First-principles data

At the HSE06 level, an Au-on-Si substitution (AuSi) in alpha-quartz silica [P3_221] (charge 0, spin 1/2, about C1 symmetry, nucleus: Au with 4 O at 1.88 to 1.92 Å, part of the defect, 1.88 Å from the atom with the most spin) (remark: transition-metal guests' couplings missed their lab check; the orbital term is left out, and may be large) shows a smallest-magnitude principal value of the ¹⁹⁷Au hyperfine tensor of -52.9 MHz, a middle-magnitude ¹⁹⁷Au hyperfine A-tensor eigenvalue of -67.1 MHz, a principal component of the ¹⁹⁷Au HFC tensor with the largest absolute value of -105 MHz and a core-polarization part of the isotropic ¹⁹⁷Au hyperfine coupling of -46.3 MHz.

According to HSE06, substitutional Au adjacent to substitutional N (AuSi–NSi) in silicon (Si) (charge 0, spin 1, about C3v symmetry, nucleus: Au with 3 Si at 2.41 Å, part of the defect and with the most spin) (remark: transition-metal guests' couplings missed their lab check; the ground state is unsure; the orbital term is left out, and may be large) has a smallest-magnitude principal value of the ¹⁹⁷Au hyperfine tensor of -44.4 MHz, a middle-magnitude ¹⁹⁷Au hyperfine A-tensor eigenvalue of -44.4 MHz, a principal component of the ¹⁹⁷Au HFC tensor with the largest absolute value of -77.6 MHz and a core-polarization part of the isotropic ¹⁹⁷Au hyperfine coupling of -4.97 MHz.

At the HSE06 level, an Au-on-Zn substitution (AuZn) in zinc oxide (ZnO) (charge 0, spin 1/2, about Cs symmetry, nucleus: Au with 3 O at 2.04 to 2.25 Å, part of the defect and with the most spin) (remark: transition-metal guests' couplings missed their lab check; the orbital term is left out, and may be large) shows a smallest-magnitude principal value of the ¹⁹⁷Au hyperfine tensor of 124 MHz, a middle-magnitude ¹⁹⁷Au hyperfine A-tensor eigenvalue of 175 MHz, a principal component of the ¹⁹⁷Au HFC tensor with the largest absolute value of 186 MHz and a core-polarization part of the isotropic ¹⁹⁷Au hyperfine coupling of -68.1 MHz.